Computed values

compound  symmetry  case  method  remark  result  observed
(10-10) O1-LiTiS<sub>2</sub> surface  -  8.8 Å thick  DFT-PBEsol  -  mean density of states in a window of roughly ±0.2 eV centred on E<sub>F</sub> 0.440 states/eV per atom  -
hcp Cu  P63/mmc  (0001) surface, 10.5 Å film  DFT-PBE  doubtful  mean density of states in a window of roughly ±0.2 eV centred on E<sub>F</sub> 0.358 states/eV per atom  -
(001) monoclinic ordered Ta<sub>0.6</sub>Nb<sub>0.4</sub> surface  C2/m  5.1 Å thick  DFT-PBEsol  -  mean density of states in a window of roughly ±0.2 eV centred on E<sub>F</sub> 1.074 states/eV per atom  -
(100) orthorhombic TiNbO<sub>4</sub> surface  Cmmm  9.9 Å thick  DFT-PBEsol  -  mean density of states in a window of roughly ±0.2 eV centred on E<sub>F</sub> 0.442 states/eV per atom  -
tetragonal TiMoN  I4<sub>1</sub>md  -  r2SCAN+rVV10  -  mean density of states in a window of roughly ±0.2 eV centred on E<sub>F</sub> 0.686 states/eV per atom  -
CV<sub>2</sub>  -  (10-10)-oriented slab, ≈10-Å-thick layer  DFT-PBEsol  -  mean density of states in a window of roughly ±0.2 eV centred on E<sub>F</sub> 0.868 states/eV per atom  -
full-Heusler Co<sub>2</sub>MnSi  -  -  DFT-PBEsol  -  mean density of states in a window of roughly ±0.2 eV centred on E<sub>F</sub> 0.302 states/eV per atom; mean Fermi speed 5.134 10⁵ m/s; near-E<sub>F</sub> spin polarization 97.99 %; maximum local spin moment 2.830 μ_B  ordered moment = 3.57 μB (Heusler, for Mn)
monoclinic ordered In<sub>0.5</sub>Ga<sub>0.5</sub>Sb  Cm  -  r2SCAN+D3(BJ)-ATM  -  mean density of states in a window of roughly ±0.2 eV centred on E<sub>F</sub> 0.362 states/eV per atom  -
(010) orthorhombic ordered W<sub>0.5</sub>Mo<sub>0.5</sub> surface  Cmmm  6.7 Å thick  RPBE  -  mean density of states in a window of roughly ±0.2 eV centred on E<sub>F</sub> 0.884 states/eV per atom  -
Heusler Co2MnGa  Fm-3m  (110) surface, 4.0 Å film  DFT-PBEsol  -  mean density of states in a window of roughly ±0.2 eV centred on E<sub>F</sub> 1.232 states/eV per atom; maximum local spin moment 3.249 μ_B  -
(100) monoclinic NiFe surface  C2/m  16.2 Å thick  DFT-PBEsol  -  mean density of states in a window of roughly ±0.2 eV centred on E<sub>F</sub> 0.968 states/eV per atom; near-E<sub>F</sub> spin polarization -61.82 %; maximum local spin moment 2.749 μ_B  -
(001) rock-salt InN surface  Fm-3m  7.0 Å thick  DFT-PBEsol  doubtful  mean density of states in a window of roughly ±0.2 eV centred on E<sub>F</sub> 0.126 states/eV per atom  -
(10-10) NiAs-type PtBi surface  -  15.1 Å thick  DFT-PBEsol  -  mean density of states in a window of roughly ±0.2 eV centred on E<sub>F</sub> 0.575 states/eV per atom  -
Pt2AgZn  P4/mmm  (110) surface, 8.1 Å film  DFT-PBE  -  mean density of states in a window of roughly ±0.2 eV centred on E<sub>F</sub> 0.470 states/eV per atom  -
(0001) corundum-type Ti<sub>2</sub>O<sub>3</sub> surface  -  9.3 Å thick  DFT-r2SCAN  -  mean density of states in a window of roughly ±0.2 eV centred on E<sub>F</sub> 1.032 states/eV per atom  -
Co  -  (111)-oriented slab, ≈8 Å thick, Co → Rh substitution at the outermost Co sites  PBE+rVV10L  -  mean density of states in a window of roughly ±0.2 eV centred on E<sub>F</sub> 1.469 states/eV per atom; near-E<sub>F</sub> spin polarization -35.52 %; maximum local spin moment 1.817 μ_B  -